Simulation summary

Ta5W4Fe in P4/mmm / DFT-r2SCAN / density 17.2 g/cm³